Calculated properties

gas-phase reaction Ru(acac)2(CO)2 + NH3 → Ru(NH2)(acac)(CO)2 + Hacac, acac: acetylacetonato by r²SCAN-D4//PBE0-D3(BJ) (remark: not checked against measurements) => reaction enthalpy at 298 K 132.7 kJ/mol